Calculated properties

layered hexagonal (held flat) Al0.75Sc0.25N with Zr on 6.25% of the cation sites and compensating vacancies on 2.08% of the cation sites (clamped to the wurtzite phase's (0001) plane at +1% biaxial strain, one quasi-random Al32Sc12Zr3N48 cell) was studied in r²SCAN+rVV10, where its average QTAIM atomic charge of Al equals 2.52 e, its average QTAIM atomic charge of Sc equals 1.87 e, its average QTAIM atomic charge of Zr equals 2.30 e and its average QTAIM atomic charge of N equals -2.29 e.